| formula | system | method | remark | mean optical permittivity |
|---|---|---|---|---|
| m-phase Hf0.5Zr0.5O2 (P21/c) with a titanium content of 6.25% of all cations | stress-free, one quasi-random Hf15Zr15Ti2O64 cell | hybrid DFT (HSE06) | not checked against measurements | 4.47 |